Calculated properties

Task: estimate the BEEF-vdW result for Sc9Hf2Zr (space group Immm).
Answer: enthalpy of formation 0.1 eV atom⁻¹

Q: What does r²SCAN give for Nb3Ru (space group Pm-3n)?
A: The V/N is 17 Å3/atom.

Task: estimate the optB86b-vdW result for Mg3Al2Se6 (space group R3) (remark: doubtful: it includes the strain energy of another functional's geometry).
Answer: enthalpy of formation -1.1 eV atom⁻¹

Q: What does r²SCAN give for Ti2Rh2Co3Ni (space group Fmmm) (+2.4% uniaxial strain parallel to [001])?
A: The V/N is 12 Å3/atom.